Formula & Case & Theory & Remark & Result \\
\hline
the reaction CH3N(CH3)CH2CN(CH2)CH3* → CH3N(CH2)CCH2* + N(CH3)2* on Si-terminated NiSi2(111) & - & RPBE//rev-vdW-DF2 & not checked against measurements & ΔE_rxn (species adsorbed separately) -0.81 eV \\
hydrogen loss from adsorbed SiHOH (SiHOH* → SiOH* + H*) on the Mo/Si-terminated (110) slab of tetragonal MoSi₂ & - & r2SCAN+rVV10//rev-vdW-DF2 & not checked against measurements & ΔE_rxn (species adsorbed separately) 0.22 eV \\
NH* → H* + N* on Si-terminated Mo₃Si(110) & - & RPBE//rev-vdW-DF2 & not checked against measurements & ΔE_rxn (species adsorbed separately) 0.80 eV \\
reaction Mo(PhMe)* → Mo* + PhMe* on Mo(110) & - & r2SCAN+rVV10//rev-vdW-DF2 & this method puts whole depositions too far uphill & ΔE_rxn (species adsorbed separately) 0.00 eV \\
the reaction Ti(N(CH3)2)2Cl2* + Al(N(CH3)2)2* → Al(N(CH3)2)2Cl* + Ti(N(CH3)2)2Cl* on Al-terminated γ-TiAl(110) & - & RPBE//rev-vdW-DF2 & this method puts whole depositions too far uphill & ΔE_rxn (species adsorbed separately) -0.19 eV \\
clean Ru(0001) surface & reaction Hf(NO3)4 → HfN4O11* + O* (in which further bonds part too), 1.01 nm² surface unit cell & RPBE//r2SCAN+rVV10 & not checked against measurements; other bonds change too & adsorbed-product state energy with respect to the isolated reactants -3.63 eV \\
clean W(110) surface & reaction HfCl4 → HfCl3* + Cl* at a full inhibitor layer of pentanenitrile (bound by BuCN → C5H8N* + ½ H2; 2.7 per nm²), 1.48 nm² surface unit cell & rev-vdW-DF2//r2SCAN+rVV10 & not checked against measurements & adsorbed-product state energy with respect to the isolated reactants -0.76 eV \\
amorphous SiO2 with 4.1 OH per nm² & reaction [C11H19O2]* + Mo(CO)6 → [C11H19O2]Mo(CO)5* + CO at a full inhibitor layer of 2,2,6,6-tetramethyl-3,5-heptanedione (enol) (bound by Hthd + OH* → C11H19O2* + H2O; 1.4 per nm²), 1.45 nm² cell & ωB97M-V//r2SCAN+rVV10 & not checked against measurements; one patch of a glass that a learned potential made; the reference layer relaxed to a lower form; the slab has a lower form & adsorbed-product state energy with respect to the isolated reactants 0.76 eV; reaction energy from the separated reactants to the separated products 0.93 eV \\
surface decomposition of SiF₃* to SiF₂* + F* on the Si termination of NbSi₂(101̄2) & - & optB88-vdW//rev-vdW-DF2 & not checked against measurements & ΔE_rxn (species adsorbed separately) 0.29 eV \\
H-transfer step from adsorbed CH₃C(O)NCH to the Rh(111) surface, CH₃C(O)NCH* → CH₃C(O)NC* + H* & - & RPBE//rev-vdW-DF2 & not checked against measurements & ΔE_rxn (species adsorbed separately) -0.51 eV \\
clean Co(0001) surface & reaction HfCl4 → HfCl3* + Cl* at a full inhibitor layer of (dimethylamino)trimethylsilane (bound by SiMe3(NMe2) → SiC5H14N* + ½ H2; 2.0 per nm²), less one molecule per cell,, 1.47 nm² surface unit cell & rev-vdW-DF2//r2SCAN+rVV10 & not checked against measurements & adsorbed-product state energy with respect to the isolated reactants -2.14 eV \\
OH-passivated 4H-SiC(0001) (one Si–OH bond per topmost Si) & reaction Ru(tmm)(CO)3 → Ru(tmm)(CO)2* + CO (Ru(tmm)(CO)3 = tricarbonyl(trimethylenemethane)ruthenium), 0.98 nm² surface unit cell & HSE06-D3(BJ)//r2SCAN+rVV10 & not checked against measurements; on the hexagonally stacked one of this polytype's two terraces & reaction energy from the separated reactants to the separated products 1.09 eV \\
amorphous Si4O5N2 & reaction Si-O + H2O → Si-OH + H-O of one molecule with one Si-O bond, at one 1.62 Å bond picked as typical, with the attacked Si bonded to 4 O, and the leaving O to 2 Si at an angle of 128° to the bond & r2SCAN on r2SCAN+rVV10 geometries & the same calculation in r2SCAN+rVV10 missed its lab check on reaction energies; a learned potential made the glass; other bonds change too & energy of the product minus that of the free molecule plus the empty glass 0.75 eV \\
clean Cu(111) surface & reaction Ru(EtCp)2 → C14H17Ru* + H* (by C-H scission; Ru(EtCp)2 = bis(ethylcyclopentadienyl)ruthenium) at a full inhibitor layer of ethanol (bound by EtOH → C2H5O* + ½ H2; 4.7 per nm²), less one molecule per cell,, 1.48 nm² surface unit cell & rev-vdW-DF2//r2SCAN+rVV10 & not checked against measurements; the inhibitors move aside, over an unknown barrier & adsorbed-product state energy with respect to the isolated reactants 0.03 eV \\
Si(100)-(2×1) with H-Si-Si-H surface dimers (one H per dimer atom) & reaction Si-H* + BCl3 → Si-Cl* + BHCl2, 1.18 nm² surface unit cell & ωB97M-V//r2SCAN+rVV10 & not checked against measurements & adsorbed-product state energy with respect to the isolated reactants -0.41 eV; reaction energy from the separated reactants to the separated products -0.26 eV; E_des of the gaseous product 0.16 eV \\
amorphous WO₃ with 4.1 OH/nm² (model of the native oxide on W) & reaction C2H3O2* + H* → AcOH at a full inhibitor layer of acetic acid (bound by AcOH + OH* → C2H3O2* + H2O; 3.4 per nm²), 1.46 nm² surface unit cell & r2SCAN+rVV10 & this method missed its lab check on layers' densities and losses; one patch of a glass that a learned potential made & E_rxn, adsorbed final state 0.64 eV; overall reaction energy to the desorbed, non-interacting products 1.48 eV; E_des of the gaseous product 0.85 eV \\
bare TiN(100) surface & reaction [C2H6N]* + Ru(EtCp)(dmpd) → dmpd* + [C2H6N]Ru(EtCp)* (Ru(EtCp)(dmpd) = (2,4-dimethylpentadienyl)(ethylcyclopentadienyl)ruthenium) at a full inhibitor layer of bis(dimethylamino)dimethylsilane (bound by SiMe2(NMe2)2 → SiC4H12N* + C2H6N*; 1.1 per nm²), less one molecule per cell,, 1.78 nm² surface unit cell & r2SCAN+rVV10 & not checked against measurements; a structure isn't fully relaxed; its electronic state is in doubt; other bonds change too & adsorbed-product state energy with respect to the isolated reactants 0.56 eV \\
CH_ad → Cad + H_ad on Co/Si-terminated CoSi(100) & - & RPBE//rev-vdW-DF2 & not checked against measurements; the surface itself rearranges & ΔE_rxn (species adsorbed separately) 1.26 eV \\
OH-terminated amorphous Al₂O₃ (7.2 OH nm⁻²) & reaction [C4H9O3P]H* + Ru(EtCp)2 → [C4H9O3P]Ru(EtCp)* + EtCpH (Ru(EtCp)2 = bis(ethylcyclopentadienyl)ruthenium) at a full inhibitor layer of butylphosphonic acid (bound by BuPO3H2 + OH* → PC4H10O3* + H2O; 5.4 per nm²), 1.11 nm² surface unit cell & HSE06-D3(BJ)//r2SCAN+rVV10 & not checked against measurements; one patch of a glass that a learned potential made; the reference layer relaxed to a lower form; the slab has a lower form & adsorbed-product state energy with respect to the isolated reactants 2.78 eV \\
HfCl₃(ads) → HfCl₂(ads) + Cl(ads) on HfN(100) with mixed Hf/N termination & - & r2SCAN+rVV10//rev-vdW-DF2 & this method puts whole depositions too far uphill; the program warned about an electronic state & ΔE_rxn (species adsorbed separately) -0.12 eV \\
Si0.5Ge0.5(100)-(2×1), with one H on each dimer atom & reaction Si-H* + Si2H6 → Si-SiH2(SiH3)* + H2, 1.22 nm² cell & HSE06-D3(BJ)//r2SCAN+rVV10 & not checked against measurements; one random arrangement of the alloy; other bonds change too & adsorbed-product state energy with respect to the isolated reactants -0.54 eV; reaction energy from the separated reactants to the separated products -0.51 eV; E_des of the gaseous product 0.04 eV \\
a-C:H with 36 at.% H (modeled as C₉₆H₅₄) & reaction C=C + H2O → C(OH)-CH of one molecule with one C=C bond, at one 1.35 Å bond picked for a low transition state, with the attacked C bonded to 3 C, and the double bond's other C to 3 C at angles of 109° and 115° to the bond & r2SCAN on r2SCAN+rVV10 geometries & the same calculation in r2SCAN+rVV10 missed its lab check on reaction energies; the glass is a bond-switching model & energy of the product minus that of the free molecule plus the empty glass 0.35 eV \\
chlorinated monoclinic HfO₂(1̄11) surface with 2.3 terminal and 6.9 bridging Cl atoms per nm² & reaction Cl* + SiMe3(NMe2) → NMe2* + SiMe3Cl (SiMe3(NMe2) = (dimethylamino)trimethylsilane), 1.31 nm² surface unit cell & r2SCAN+rVV10 & not checked against measurements; includes the strain of a crowded layer & adsorbed-product state energy with respect to the isolated reactants 0.17 eV; reaction energy from the separated reactants to the separated products 0.55 eV; E_des of the gaseous product 0.38 eV \\
Al(acac)I2* → AlI₂* + acac* on the Al/Rh-terminated RhAl(110) surface & acac: acetylacetonate & rev-vdW-DF2 & this method puts whole depositions too far uphill; an adsorbate has partly split; a pose with a barely broken bond is lower & ΔE_rxn (species adsorbed separately) 1.62 eV \\